Simulation summary

At the transition-state theory on r²SCAN+rVV10 level, 1-hexene adsorbed on bare (110) face of tungsten (surface cell area 1.13 nm², p = 10 Pa) shows a log10 of the equilibrium fractional coverage by the intact molecule, ignoring reactions (250 °C) of 0.0.